First-principles data

Crystal; Symmetry; System; Theory; Remark; Result
AgAu3Sb; C2/c; -; optB86b-vdW; -; density of states within about 0.4 eV of the Fermi level 0.336 states/eV per atom
NbMo₂Pt(110) slab; Ama2; 10.2 Å film; LDA; -; work function 4.30 eV
Ca₂Sc₃Se₆; C2/m; -; r²SCAN; -; formation energy -2.10 eV/atom
L12 VPd₃; -; -; HISS; -; "density of states within about 0.4 eV of the Fermi level 0.504 states/eV per atom; spin polarisation near the Fermi level -30.11 %; largest spin moment on one atom 2.583 μB"
ordered PbS₀.₇₅Se₀.₂₅; Fmm2; neutral antisite S on the Pb sublattice (next to 5 S and 1 Se), 32-atom cell, from the pure elements; r2SCAN+rVV10; doubtful: it includes the strain energy of another functional's geometry; formation energy 3.13 eV
K₃Rb₅Pd₄S₄Se₄; P1; -; GGA-PBEsol; -; volume 26.3 Å³/atom
TaNbIn; I4mm; neutral antisite Nb on the Ta sublattice, 27-atom cell, from the pure elements; r2SCAN+SOC; doubtful: it includes the strain energy of another functional's geometry; formation energy -0.19 eV
Ga₅Ge; Cmmm; -; LDA; doubtful: it includes the strain energy of another functional's geometry; formation energy 0.07 eV/atom
Mo₂S₂SeTe; C2/m; -; TASK; -; computed band gap 1.11 eV
SrZnC₂N₄; P2₁/m; -; HSE06; -; "computed widest gap near the Fermi level 4.370 eV; computed gap between filled and empty levels 4.370 eV"
Mn3Co3Ni4; P4mm; -; WC; -; "density of states within about 0.4 eV of the Fermi level 1.571 states/eV per atom; spin polarisation near the Fermi level 3.15 %; largest spin moment on one atom 1.816 μB"
TiNiAl₂; -; film with its surfaces parallel to the (001) planes, about 12 Å thick (on the ordered crystal's own axes); GGA-PBEsol; -; "lattice constant a 3.951 Å; lattice constant b 9.227 Å; mean distance to the nearest neighbour 2.412 Å; height between the outermost atoms 11.82 Å"
A15 Nb3Al; Pm-3n; Rh substituting for Nb, 1 in 24; r2SCAN+SOC; -; density of states within about 0.4 eV of the Fermi level 1.045 states/eV per atom
Ti₂RhPtCu₂Al₂; P4̄m2; -; HSE06; -; volume 14.1 Å³/atom
Ti₂CrIr; P4/mmm; -; optPBE-vdW; -; volume 14.4 Å³/atom
Mn₅Ge; -; film with its surfaces parallel to the (100) planes, about 7 Å thick, with Cu for the outermost Mn; r²SCAN; -; magnetic moment 1.33 μB/atom